DFT-HSE06 predicts that Tl2TeI4Cl2 (C2/m) has a calculated Eg^dir of 2.30 eV, a calculated Eg (with SOC) of 1.93 eV and a calculated lowest direct energy gap with spin–orbit effects of 2.08 eV.
r2SCAN+rVV10 gives K3LaNp2Te6 (C2/m) a cell volume per atom of 37 A^3/atom.
DFT-r2SCAN predicts that Zr4NbZn3 (P4/mmm) has a Zr–Zn nearest-neighbor distance of 2.90 Å and a Zr–Nb nearest-neighbor distance of 2.93 Å.
DFT-r2SCAN predicts that Ti3Te2Se2 (#12) has a volume magnetization μ0M of 0.072 T and a spin polarisation at the Fermi level of -19 %.
DFT-r2SCAN gives VPd9Bi2 (#123) an average Bader charge of V of 1.26 e, an average Bader charge of Pd of -0.29 e and an average Bader charge of Bi of 0.66 e.
r2SCAN shifted to the HSE06 gap predicts that Hf2Pd2GaSb (I-42d) has a refractive index at 589 nm (E ⊥ c) of 4.74 and a c-axis refractive index at 589 nm of 4.99.
DFT-r2SCAN gives LaMnRuGe2 (#119) (remark: metallic, and in good metals electrons carry most of the heat) a B/G of 1.69, a longitudinal wave speed cL of 5.00 km s⁻¹, a transverse acoustic velocity of 2.87 km s⁻¹, a vm of 3.19 km s⁻¹, a Debye characteristic temperature of 357 K and a minimum lattice thermal conductivity of 0.84 W m-1 K-1.
r2SCAN+rVV10 predicts that CsYZnTe3 (#63) has a bulk elastic modulus of 23 GPa.